First-principles data

Calculations on the Pt(111)/wz-Al<sub>0.67</sub>Sc<sub>0.33</sub>N(0001)/Pt(111) heterostructure under short-circuit conditions (8 cation planes thick, ordered alloy with zigzag chains of the rarer cation, fcc Pt strained to fit the film, abrupt single-domain model, polarized from bottom to top, with one N vacancy in the layer of cation plane 6 from the bottom, one per 55 Å², neutral cell, planes counted from the interface that the polarization points away from) with r2SCAN+rVV10 (remark: not checked against measurements) yield a Bader charge averaged over the cations in cation plane 7 of 2.22 e and a Bader charge averaged over the cations in cation plane 8 of 2.18 e.
With r2SCAN+rVV10, we obtain for the Mo(110)/wz-Al<sub>0.67</sub>Sc<sub>0.33</sub>N(0001)/Mo(110) heterostructure under short-circuit conditions (8 cation planes thick, ordered alloy with zigzag chains of the rarer cation, bcc Mo strained to fit the film, abrupt single-domain model, polarized from bottom to top, with one N vacancy in the layer of cation plane 6 from the bottom, one per 83 Å², neutral cell, planes counted from the interface that the polarization points away from) (remark: not checked against measurements) a Bader charge averaged over the cations in cation plane 7 of 2.22 e and a Bader charge averaged over the cations in cation plane 8 of 2.01 e.
Calculations on a shorted capacitor of polar (Pca21) Hf0.5Zr0.5O2 (001) between Si-ended CoSi2(001) electrodes (8 cation planes thick, ordered alloy, fluorite-type CoSi2 strained to fit the film, abrupt single-domain model, polarization counted from cubic fluorite, with 1/2 F added for each outermost cation at its top interface, polarized away from the top interface, planes counted from the interface that the polarization points away from) with r2SCAN+rVV10 (remark: not checked against measurements; the electrode is strained by up to 5.1%; an electrode reconstructed) yield a Bader charge averaged over the cations in cation plane 7 of 2.66 e and a Bader charge averaged over the cations in cation plane 8 of 2.31 e.